DFT results

Crystal	Space group	System	Theory	Remark	Result	lab value
TaNiGe	P4/nmm, tetragonal	-	PBEsol+DMFT	-	largest long-lived d-shell local moment in the paramagnetic state 0.107 μB; max. instantaneous d moment 0.984 μB; ratio of the quasiparticle effective mass to the band mass 1.202	-
V3TeSe	Cmcm	-	OFR2	doubtful: it includes the strain energy of another functional's geometry	formation energy from the elements -0.40 eV per atom	-
GeSi5	P-3m1	+2% uniaxial strain along [0001], other dimensions held	GLLB-SC	-	calculated smallest direct gap 1.497 eV	-
TaNbI$_{6}$Br$_{2}$	C2, monoclinic	+1.5% strain applied along the [010] axis	rVV10	-	cell volume per atom 34.8 Å3/atom	-
C2HgN2	I-42d	+1.5% shear strain between [110] and [001]	optB88-vdW	-	direction-averaged hole mass m$_{h}$ (harmonic mean) 2.157 m_0	-
Hf3FeRh2	P4/mmm	-1.2% biaxial strain in the (001) plane	r²SCAN	-	lattice constant a 3.178 angstrom; cell parameter along the c axis 9.774 angstrom; crystal density 13.41 g cm⁻³; average distance from each atom to its closest neighbor 2.746 angstrom; d$_{min}$(Rh–first shell) 2.768 angstrom; distance from Rh to its farthest first-shell neighbor 3.272 angstrom	-
TaTe$_{3}$Se	Ama2, orthorhombic	-	HSE06	-	cell volume per atom 27.7 Å3/atom	-
Mg$_{3}$ZnSeS$_{2}$Te	Fmm2, orthorhombic	-	MS-PBEl	-	direction-averaged hole mass m$_{h}$ (harmonic mean) 0.671 m_0	-
Mg$_{2}$IrO$_{4}$	P2/m, monoclinic	-	vdW-DF-cx	-	magnetic moment per atom 0.00 μB/atom	-
Sr$_{2}$YFe$_{3}$O$_{9}$	P-3m1, trigonal	-	vdW-DF-cx	-	electronic density of states near the Fermi level (within about 0.4 eV) 0.334 states/eV per atom; DOS spin polarization near E$_{F}$ -50.59 %; maximum site-projected spin moment 2.797 μB	-
phosphorus (P)	P4$_{2}$/mnm, tetragonal	-	rev-vdW-DF2	-	reflectivity R(λ = 589 nm) 69.49 %; real part of the complex refractive index at 589 nm 3.287; Im(ñ) at 589 nm 4.971; real part of the complex refractive index at 193 nm 0.893; Im(ñ) at 193 nm 2.324	P (white, I-43m): refractive index 2.093 (at 657 nm)
K$_{6}$Fe$_{2}$O$_{5}$	Cm, monoclinic	-0.8% strain applied along the [001] axis	PBEsol	-	cell volume per atom 19.4 Å3/atom	-
C$_{3}$H$_{6}$N$_{8}$	P-1, triclinic	3 GPa	r2SCAN+D3(BJ)	-	distance from C to its farthest first-shell neighbor 1.385 angstrom; relative volume change -9.508 %	-
cadmium zirconate (CdZrO$_{3}$)	R-3, rhombohedral	6 GPa	r²SCAN	-	lattice constant a 5.524 angstrom; cell parameter along the c axis 14.61 angstrom; crystal density 6.495 g cm⁻³; average distance from each atom to its closest neighbor 2.072 angstrom; average distance from the Zr site to its 6 nearest neighbors 2.102 angstrom	-
TiSnPt$_{2}$S$_{8}$	P2/m, monoclinic	-	rVV10	-	bulk modulus B 48 GPa	-
Cu$_{7}$Cd	Fm-3m, cubic	-	PET-MAD-S 1.6 (machine-learned potential)	-	cell volume per atom 12.6 Å3/atom	-